DFT results

[PBEsol] NbSiAs [P4/nmm]: formation energy from the elements = -0.7 eV per atom
[PBEsol] 6H-SiC [P6₃mc]: formation energy from the elements = -0.3 eV per atom; vs lab value: formation enthalpy -0.338 eV/atom (6H, 298 K)